DFT results

Within DFT-HSE06, TlCoMn3O8 (R-3m) is found to have a theoretical smallest direct band-gap energy Eg,dir of 2.87 eV.